compound & case & method & mean bond length from Sn to the ligand's carboxyl O [Å] & mean bond length from Sn to hydroxide [Å] & mean bond length from Sn to water [Å] & number of hydrogen bonds donated to the outer waters & number of hydrogen bonds accepted from the outer waters \\
\hline
[Sn(C₂H₃O₂)(OH)(H₂O)₂] (solvent: water) & seesaw, singlet, ligand bound by 1 carboxyl O; ligand, in any protonation state: acetate & B3LYP-D4/C-PCM with 12 explicit outer waters & 2.227 & 2.122 & 2.538 & 4 & 4 \\